Calculated properties

compound, space group, case, method, theoretical min. direct gap [eV]
triclinic C₂H₆N₁₀O₂, No. 2, -1% biaxial strain in the (001) plane, B1WC, 4.718
PbHg3S3Te, R3m, on the lattice of PbCd3S3Te, HSE06, 0.610